First-principles data

With WC, we obtain for a V_I× center in a sheet of YInI₆ (32-atom cell) an ionisation energy of 4.9 eV.
With HSE06+D3(BJ), we obtain for a nanosheet of W₂Mo₃S₄Se₆ [Cm, #8] (2 layers) (remark: doubtful) an electron affinity of 3.9 eV.
Calculations on a (001) slab of HfB₁₂ [Fm3̄m, #225] (7.3 Å film) with TM yield a density of electronic states g(E) within roughly 0.2 eV on either side of the Fermi level of 0.215 states/eV per atom.
Calculations on a (010) slab of La₂PtSi₂ [C2/m, #12] (6.4 Å film) with PBEsol yield a surface energy per unit area of 1.4 J/m².
With LDA, we obtain for a (112̄0) slab of Ti₂NAs [R3m, #160] (4.7 Å film) (remark: doubtful: it includes the strain energy of another functional's geometry) a surface energy per unit area of 2.2 J/m².
Calculations on a nanosheet of 3R-WS₂ (1 layer) with rev-vdW-DF2 yield an electron affinity of 4.0 eV.
With PET-OMat-S (machine-learned potential), we obtain for Cd₂Mg₅ZnTe₈ [Amm2, #38] an atomic volume of 34 Å3/atom.
Calculations on PdTl₂F₆ [Fm3̄m, #225] with PBEsol yield a theoretical E_g (direct) of 1.616 eV.
Calculations on a (100) slab of Co₃Si [Pmmn, #59] (7.9 Å film) with HSE06 (remark: doubtful: it includes the strain energy of another functional's geometry) yield a surface energy per unit area of 1.0 J/m².
Calculations on Pb substituting for Ag in Ag2MnSnS4 [I-42m] (1 in 8) with MACE-MPA-0+D3(BJ) (machine-learned potential) yield a ΔE_sub of 0.0 eV.
Calculations on the (110) surface of MnAgZn [P4/nmm] (5.9 Å film) with optPBE-vdW yield a work function of 4.7 eV.
Calculations on Ta₄NbMo₂ [Cmmm, #65] with OFR2 yield a density of electronic states g(E) within roughly 0.4 eV on either side of the Fermi level of 0.897 states/eV per atom and a formation energy referenced to the P6/mmm phases of Ta₄Nb₃ and Ta₄Mo₃ of -5.139 meV atom⁻¹.
With r2SCAN+D3(BJ), we obtain for a (101̄0) slab of Y₂PdAs₂ [P6₃mc, #186] (3.7 Å film) a density of electronic states g(E) within roughly 0.2 eV on either side of the Fermi level of 0.252 states/eV per atom.
Calculations on a (010) slab of Hf₂S₃ [C2/m, #12] (21.2 Å film) with HSE06 yield a theoretical band-gap energy of 0.0 eV.
With PBEsol, we obtain for a (100) slab of Ni₅Al₃ [Pbam, #55] (7.4 Å film) a surface energy per unit area of 2.4 J/m².
Calculations on a Ta_Ni center in rhombohedral Ni₃C (4.17% Ta) with r²SCAN yield a density of electronic states g(E) within roughly 0.4 eV on either side of the Fermi level of 0.561 states/eV per atom.